Calculated properties

| crystal | symmetry | system | method | result |
|---|---|---|---|---|
| (101̄0) gallium(III) nitride surface | - | 8.3 Å slab | PBEsol | average nearest-neighbor distance 1.874 Å; extent of the slab's atomic coordinates along the surface normal 6.388 Å; smallest interatomic separation 1.812 Å |
| CsCl-type CoSi | Pm-3m | (110) surface, 7.8 Å film | PBEsol | average nearest-neighbor distance 2.328 Å; extent of the slab's atomic coordinates along the surface normal 6.032 Å; smallest interatomic separation 2.273 Å |
| (010) AgGaSeTe surface | Cm | 5.9 Å slab | PBEsol | average nearest-neighbor distance 2.645 Å; extent of the slab's atomic coordinates along the surface normal 3.811 Å; smallest interatomic separation 2.598 Å |
| (112̄0) ScTaC₂ surface | R3̄m | 4.8 Å slab | PBE | average nearest-neighbor distance 2.171 Å; extent of the slab's atomic coordinates along the surface normal 3.184 Å; smallest interatomic separation 2.122 Å |
| (100) IrCoGeSi surface | P2₁ | 4.6 Å slab | r²SCAN | average nearest-neighbor distance 2.385 Å; extent of the slab's atomic coordinates along the surface normal 3.170 Å; smallest interatomic separation 2.301 Å |
| (100) LuInO₃ surface | C2/m | 5.8 Å slab | PBE | average nearest-neighbor distance 2.148 Å; extent of the slab's atomic coordinates along the surface normal 4.395 Å; smallest interatomic separation 2.146 Å |
| InGaAs2 | P3m1 | (11-20) surface, 4.1 Å film | r²SCAN | average nearest-neighbor distance 2.465 Å; extent of the slab's atomic coordinates along the surface normal 2.819 Å; smallest interatomic separation 2.391 Å |
| (100) V₃B₄ surface | Immm | 5.9 Å slab | PBEsol | average nearest-neighbor distance 1.930 Å; extent of the slab's atomic coordinates along the surface normal 4.526 Å; smallest interatomic separation 1.715 Å |
| (100) CoNi₂Si₆ surface | Immm | 3.8 Å slab | PBEsol | average nearest-neighbor distance 2.288 Å; extent of the slab's atomic coordinates along the surface normal 2.063 Å; smallest interatomic separation 2.282 Å |
| wurtzite InN | P63mc | (11-20) surface, 5.4 Å film | PBE | average nearest-neighbor distance 2.109 Å; extent of the slab's atomic coordinates along the surface normal 3.664 Å; smallest interatomic separation 2.081 Å |
| Zn2SeTe | P3m1 | (11-20) surface, 8.3 Å film | PBEsol | average nearest-neighbor distance 2.445 Å; extent of the slab's atomic coordinates along the surface normal 6.957 Å; smallest interatomic separation 2.369 Å |
| CdHgPCl | R3m | sheet, 1 layer | PBE+D3(BJ) | average nearest-neighbor distance 2.550 Å; thickness between the outermost atoms 3.762 Å; a 4.305 Å |